When the neutral point defect Ga<sub>Al</sub> (site 1 of 2) in InGa<sub>4</sub>Al<sub>2</sub>N<sub>7</sub> (Cm) (42-atom host supercell) is calculated with B1WC, the calculated widest gap near the Fermi level is 2.189 eV and the calculated gap between filled and empty levels is 2.189 eV.